Computed values

cubic perovskite BaTiO₃, -3.6% uniaxial strain along [110] | HSE03 | theoretical bandgap 2.83 eV; vs experiment: unstrained BaTiO3 (Pm-3m): band gap 3.41 eV (thermal gap from high-temperature equilibrium conductivity (above 600 C), conductivity minimum vs PO2)
Y₂ScAlO₆ (space group No. 148) | MACE-MPA-0 (machine-learned potential) | lowest optical-branch frequency at the BZ center (negative for an imaginary mode) 114.7 1/cm